DFT results

Calculations on TiZr2NbSi4 [Pmm2] with DFT (LDA) yield a theoretical band gap of 0.00 eV.
With HSE06@PBE, we obtain for Au1 Cs3 Te1 [P63/mmc] a theoretical band gap of 2.67 eV.
With DFT-PBE, we obtain for P6 Pb1 Sn2 Zn3 [P-4m2] (remark: doubtful: the gap is so narrow that the bands may be crossed or inverted) a theoretical band gap of 0.11 eV.
Calculations on K2TaNbO6 [P4/mmm] (-1% biaxial strain in the (001) plane) with DFT-PBE yield a theoretical band gap of 1.67 eV. Measurements on unstrained KTa0.5Nb0.5O3 (alloy) find a band gap of 3.6 eV.
With DFT-r2SCAN, we obtain for O'3-sodium nickel dioxide [C2/m] (remark: not the ground state) a theoretical band gap of 0.52 eV.
Calculations on a sheet of In2SSeTe with HSE03 yield a theoretical band gap of 0.00 eV.
With DFT-r2SCAN, we obtain for Cd1 O6 Sn2 Zn1 [R3] (uniaxially strained by -1% along [11-20]) a theoretical band gap of 1.94 eV.
Calculations on HfZrO4 [Pc] (+3% biaxial strain in the (001) plane, other dimensions held) with DFT-PBE yield a theoretical band gap of 3.75 eV.